Simulation summary

At the binary-encounter-Bethe (BEB) theory on Hartree-Fock orbitals with an ωB97M-V threshold level, gaseous Si(SH)2 (name: bis(sulfanyl)silicon) (remark: this method missed its lab check) shows a peak electron-impact total ionization cross section (TICS) of 11.4 Å².
At the binary-encounter-Bethe (BEB) theory on G0W0 levels//ωB97X-D3(BJ) level, gaseous GaH(NEtMe) (name: (ethylmethylamido)hydridogallium) (remark: this method missed its lab check) shows a peak electron-impact total ionization cross section (TICS) of 15.4 Å².
At the binary-encounter-Bethe (BEB) theory on G0W0 levels//ωB97X-D3(BJ) level, gaseous Hf(GeH3)(NMe2)3 (name: tris(dimethylamido)(germyl)hafnium) (remark: not checked against measurements) shows a peak electron-impact total ionization cross section (TICS) of 36.3 Å² and an electron kinetic energy at the ionisation cross-section peak (E_peak) of 68 eV.
According to binary-encounter-Bethe (BEB) theory on G0W0 levels//ωB97X-D3(BJ), gaseous SiF3(Me-amd) (name: (N,N'-dimethylacetamidinato)trifluorosilane) (remark: this method missed its lab check) has a peak electron-impact total ionization cross section (TICS) of 20.0 Å².